When PbSn2Si3C4Ge2 [P1] is calculated with r2SCAN, the mean nearest-neighbour (NN) distance of lead for a coordination number of 4 is 2.418 angstrom.